Zn0.6875Cd0.3125Se/Zn0.5625Mg0.4375S0.0625Se0.6875Te0.25 on Zn0.875Cd0.125Se(001) by HSE06 + SOC -> band offset CBM(Zn0.5625Mg0.4375S0.0625Se0.6875Te0.25) − CBM(Zn0.6875Cd0.3125Se) 0.544 eV, band offset VBM(Zn0.6875Cd0.3125Se) − VBM(Zn0.5625Mg0.4375S0.0625Se0.6875Te0.25) -0.0977 eV, calculated band gap Eg of Zn0.6875Cd0.3125Se 1.90 eV, calculated band gap Eg of Zn0.5625Mg0.4375S0.0625Se0.6875Te0.25 2.35 eV
Fm-3m Cu(110) on Cmc21 Ge2ON2(110) by r²SCAN+rVV10 -> d_min (film–substrate) 1.89 Å, interface dipole -1.01 eV
TaON(111)/Li2PdO2(001) stack by r²SCAN+rVV10 -> ideal work of separation (W_sep) 1.27 J m⁻², d_min (film–substrate) 1.89 Å, interface dipole 2.21 eV
HfSi2 on CdZnTe2(110) by r²SCAN with HSE06 band edges (remark: this method failed a lab check: a barrier's change between two contacts on one III–V crystal; this method failed a lab check: a barrier's change between two nitrides or other such compounds on Si or Ge) -> electron Schottky barrier 0.416 eV, hole Schottky barrier 1.06 eV